Simulation summary

Task: estimate the r2SCAN+rVV10 on r2SCAN geometries result for one impact of a neutral 25 eV F atom on reconstructed a-SiO2 surface with F (incidence along the surface normal, lateral distance 0.56 Å to the F atom 1.4 Å below the top and 0.92 Å to the Si atom 2.3 Å below the top, slab temperature 0 K, at peak projectile force) (remark: not checked against measurements; one trajectory, not a mean; a learned potential made the glass).
Answer: potential energy with respect to the substrate at rest and the projectile at infinite separation 10.28 eV

Q: What does PBEsol on r2SCAN geometries give for one impact of a neutral 50 eV Ar atom on reconstructed adsorbate-free β-Si3N4(0001) (incident at 75° from the normal, on a line that passes 0.98 Å from N at the top and 1.38 Å from Si 0.6 Å below the top, slab at 0 K, at the moment of the greatest force on the projectile) (remark: not checked against measurements; one trajectory, not a mean)?
A: The potential energy with respect to the substrate at rest and the projectile at infinite separation is 8.06 eV.

Task: estimate the r2SCAN+rVV10 on r2SCAN geometries result for one impact of a neutral 25 eV Ar atom on initially bare monoclinic HfO2(-111), after adding 5.3 HF per nm² (incidence along the surface normal, lateral distance 1.68 Å to the H atom 0.8 Å below the top and 1.51 Å to the O atom 1.7 Å below the top, slab temperature 0 K, at peak projectile force) (remark: not checked against measurements; one trajectory, not a mean).
Answer: potential energy with respect to the substrate at rest and the projectile at infinite separation 19.23 eV

Task: estimate the RPBE on r2SCAN geometries result for one impact of a neutral 25 eV Ar atom on hydrogen-terminated silicon (110) surface with one H on each topmost atom (at the instant of maximum force on the projectile, normal incidence onto a 0 K slab, aimed 0.1 Å from the highest Si, flight line 0.91 Å from H (1.2 Å above the top) and 0.10 Å from Si (at the top)) (remark: not checked against measurements; one trajectory, not a mean).
Answer: potential energy with respect to the substrate at rest and the projectile at infinite separation 13.08 eV

Q: What does r2SCAN+rVV10 on r2SCAN geometries give for one impact of a neutral 25 eV Xe atom on GaN(0001), with three Cl for every four top Ga atoms (incident along the normal, on a line that passes 1.42 Å from Cl 1.8 Å above the top and 0.16 Å from Ga 0.1 Å below the top, slab at 0 K, at the moment of the greatest force on the projectile) (remark: not checked against measurements; one trajectory, not a mean)?
A: The potential energy with respect to the substrate at rest and the projectile at infinite separation is 10.64 eV.

Q: What does r2SCAN meta-GGA give for one impact of a neutral 5 eV O atom on free monolayer of h-BN (incident along the normal, on a line that passes 0.71 Å from B at the top and 0.73 Å from N at the top, slab at 0 K, at the moment of the greatest force on the projectile) (remark: not checked against measurements; one trajectory, not a mean)?
A: The potential energy with respect to the substrate at rest and the projectile at infinite separation is 1.89 eV.

Task: estimate the PBEsol on r2SCAN geometries result for one impact of a neutral 25 eV Ne atom on bare (110) face of Mo (impacting along the normal, in-plane distances 0.87 Å from the uppermost Mo and 0.84 Å from an Mo 2.1 Å below the top, at 0 K, when the force on the projectile peaks) (remark: not checked against measurements; one trajectory, not a mean).
Answer: potential energy with respect to the substrate at rest and the projectile at infinite separation 15.27 eV

Q: What does RPBE on r2SCAN geometries give for one impact of a neutral 25 eV O atom on bare Ru(0001) (incident along the normal, aimed at a point 0.1 Å from the highest Ru atom, on a line that passes 0.10 Å from Ru at the top and 1.48 Å from Ru 2.0 Å below the top, slab at 0 K, at the moment of the greatest force on the projectile) (remark: not checked against measurements; the pseudopotentials make the closest collision's repulsion too high; one trajectory, not a mean)?
A: The potential energy with respect to the substrate at rest and the projectile at infinite separation is 22.73 eV.

Task: estimate the PBEsol on r2SCAN geometries result for one impact of a neutral 75 eV Ar atom on bare (110) face of W (perpendicular incidence, nominal impact point 0.1 Å from the topmost W, incidence axis 0.10 Å from W in the top layer and 1.48 Å from W 2.1 Å below that layer, T_s = 0 K, evaluated at the projectile's force maximum) (remark: not checked against measurements; one trajectory, not a mean).
Answer: potential energy with respect to the substrate at rest and the projectile at infinite separation 61.63 eV

Q: What does RPBE on r2SCAN geometries give for one impact of a neutral 35 eV Ar atom on bare TiN(100) (incident along the normal, on a line that passes 1.08 Å from N at the top and 1.12 Å from Ti 0.2 Å below the top, slab at 0 K, at the moment of the greatest force on the projectile) (remark: not checked against measurements; one trajectory, not a mean)?
A: The potential energy with respect to the substrate at rest and the projectile at infinite separation is 18.56 eV.

Task: estimate the RPBE on r2SCAN geometries result for one impact of a neutral 5 eV H atom on reconstructed a-Al2O3 surface with F (at the instant of maximum force on the projectile, normal incidence onto a 0 K slab, aimed 0.1 Å from the highest Al, flight line 0.84 Å from F (1.3 Å above the top) and 0.10 Å from Al (at the top)) (remark: not checked against measurements; one trajectory, not a mean; a learned potential made the glass).
Answer: potential energy with respect to the substrate at rest and the projectile at infinite separation 2.56 eV

Q: What does PBEsol on r2SCAN geometries give for one impact of a neutral 5 eV O atom on bare Cu(111) (incident along the normal, on a line that passes 0.71 Å from Cu at the top and 1.90 Å from Cu at the top, slab at 0 K, at the moment of the greatest force on the projectile) (remark: not checked against measurements; one trajectory, not a mean)?
A: The potential energy with respect to the substrate at rest and the projectile at infinite separation is 0.38 eV.

Q: What does RPBE on r2SCAN geometries give for one impact of a neutral 25 eV Ar atom on adsorbate-free buckled-dimer Ge(100)-p(2×2) surface (perpendicular incidence, nominal impact point 0.1 Å from the topmost Ge, incidence axis 0.10 Å from Ge in the top layer and 1.87 Å from Ge 1.6 Å below that layer, T_s = 0 K, evaluated at the projectile's force maximum) (remark: not checked against measurements; one trajectory, not a mean)?
A: The potential energy with respect to the substrate at rest and the projectile at infinite separation is 16.30 eV.

Task: estimate the r2SCAN+rVV10 on r2SCAN geometries result for one impact of a neutral 15 eV Ar atom on monolayer of WS2 (incident along the normal, on a line that passes 0.49 Å from S at the top and 1.42 Å from W 1.6 Å below the top, slab at 0 K, at the moment of the greatest force on the projectile) (remark: not checked against measurements; one trajectory, not a mean).
Answer: potential energy with respect to the substrate at rest and the projectile at infinite separation 7.19 eV

Q: What does PBEsol on r2SCAN geometries give for one impact of a neutral 25 eV H atom on bare MgO(100) (incident along the normal, aimed at a point 0.1 Å from the highest Mg atom, on a line that passes 0.10 Å from Mg at the top and 0.09 Å from O 2.1 Å below the top, slab at 0 K, at the moment of the greatest force on the projectile) (remark: not checked against measurements; the pseudopotentials make the closest collision's repulsion too high; one trajectory, not a mean)?
A: The potential energy with respect to the substrate at rest and the projectile at infinite separation is 23.29 eV.

Q: What does r2SCAN+rVV10 on r2SCAN geometries give for one impact of a neutral 25 eV F atom on free-standing single-layer graphene (0 K slab, normal-incidence trajectory whose line lies 1.10 Å and 1.11 Å from two C atoms at the top, taken at the projectile's force maximum) (remark: not checked against measurements; one trajectory, not a mean)?
A: The potential energy with respect to the substrate at rest and the projectile at infinite separation is 12.62 eV.

Task: estimate the RPBE on r2SCAN geometries result for one impact of a neutral 35 eV Ar atom on bare Si0.5Ge0.5(100), with buckled dimers (p(2×2)) (incident along the normal, aimed at a point 0.1 Å from the middle of the widest gap between the top atoms, on a line that passes 0.51 Å from Ge 2.9 Å below the top and 1.52 Å from Ge 4.3 Å below the top, slab at 0 K, at the moment of the greatest force on the projectile) (remark: not checked against measurements; one trajectory, not a mean).
Answer: potential energy with respect to the substrate at rest and the projectile at infinite separation 21.55 eV